Simulation summary

Calculations on trigonal MnFe2Co4Pt2 (P3m1, No. 156) with MS0 (remark: doubtful: it includes the strain energy of another functional's geometry) yield a formation energy of -0.10 eV per atom.